First-principles data

Calculations on NiAs-type SnCu (P63/mmc) with GGA-PBE yield a bulk resistivity × MFP, basal plane of 8.619 10⁻¹⁶ Ω m² and a ρλ figure of merit for c-axis transport of 10.19 10⁻¹⁶ Ω m².
With r²SCAN, we obtain for tetragonal PbZnSSe (P4/mmm) an enthalpy of formation of -0.40 eV atom⁻¹.